DFT results

Within r²SCAN, hexagonal RaTl₃ (P6₃/mmc) is found to have a minimum Tl–Tl interatomic distance of 3.25 Å and a first-neighbor distance r(Ra–Tl) of 3.70 Å.

orthorhombic FeNi₂ (Cmcm) was studied in r²SCAN, where its first-neighbor distance r(Fe–Ni) equals 2.43 Å and its minimum Ni–Ni interatomic distance equals 2.44 Å.

orthorhombic K₂GeF₄ (Cmcm) was studied in r²SCAN, where its first-neighbor distance r(Ge–F) equals 1.85 Å and its first-neighbor distance r(K–F) equals 2.66 Å.

tetragonal LaAu₂ (I4₁/amd) was studied in r²SCAN, where its minimum Au–Au interatomic distance equals 2.71 Å and its first-neighbor distance r(La–Au) equals 3.20 Å.